DD-RSH-CAM predicts that Cl on the N site (ClN) in AlN (aluminum nitride) (remark: this charge state isn't settled) has a nearest-neighbour Cl–Al distance, charge state +2 of 2.28 angstrom, an off-center distance of the Cl dopant, charge state +2 of 0.07 angstrom, a nearest-neighbour Cl–Al distance, charge state 0 of 2.14 angstrom, an off-center distance of the Cl dopant, charge state 0 of 0.71 angstrom, a nearest-neighbour Cl–Al distance, charge state -1 of 2.12 angstrom and an off-center distance of the Cl dopant, charge state -1 of 0.75 angstrom.